Computed values

* a-SiO2 (4.1 Si-CH3/nm²), reaction RuO4 → RuO4 (which only trades O with the surface, and is left with no bond to it), 1.45 nm² periodic slab model: optB88-vdW//r²SCAN+rVV10 (remark: r2SCAN+rVV10 missed its lab check on barriers; a lower path may exist; may include the release of crowding strain; one patch of a glass that a learned potential made; the saddle may be that of another motion; the slab may have a lower form) energy of the transition state with respect to the separated reactants 1.85 eV